bare (0001) surface of α-Al₂O₃, surface Al atom (bonded to 3 O, and to I of the adsorbate; 0.5 Å above the adsorbate-free surface's top heavy atom) beside reacted HI (split into I (on Al) and H (on O)), coverage 0.73 per nm²; r2SCAN+rVV10 (remark: other products may be lower); shortest bond length Al-O: 1.72 Å; longest bond length Al-O: 1.87 Å; bond length Al-I (to the adsorbate): 2.52 Å